Computed values

Q: What does r2SCAN give for Sr4BiO6 [R-3c]?
A: The averaged Sr self-IFC is 104 N/m, the averaged Bi self-IFC is 312 N/m and the averaged O self-IFC is 86 N/m.

Q: What does r2SCAN+rVV10 give for Cs2IrOCl5 [Cmcm]?
A: The averaged Cs self-IFC is 31 N/m, the averaged Ir self-IFC is 487 N/m, the averaged O self-IFC is 226 N/m and the averaged Cl self-IFC is 87 N/m.

Task: estimate the r2SCAN result for ZnSbF7 [Imma].
Answer: averaged Zn self-IFC 190 N/m, averaged Sb self-IFC 810 N/m and averaged F self-IFC 157 N/m

Q: What does r2SCAN give for Nb21S8 [I4/m]?
A: The averaged Nb self-IFC is 178 N/m and the averaged S self-IFC is 200 N/m.

Task: estimate the r2SCAN result for ZnBeS2 [Cm].
Answer: averaged Zn self-IFC 126 N/m, averaged Be self-IFC 127 N/m and averaged S self-IFC 176 N/m

Q: What does r2SCAN+U+rVV10 give for Rb3Mo2Cl9 [P6_3/mmc]?
A: The averaged Rb self-IFC is 20 N/m, the averaged Mo self-IFC is 260 N/m and the averaged Cl self-IFC is 78 N/m.

Task: estimate the r2SCAN+U result for Zn2V3O8 [P1].
Answer: averaged Zn self-IFC 162 N/m, averaged V self-IFC 371 N/m and averaged O self-IFC 229 N/m

Q: What does r2SCAN give for SrSiO3 [Pna21]?
A: The averaged Sr self-IFC is 126 N/m, the averaged Si self-IFC is 755 N/m and the averaged O self-IFC is 305 N/m.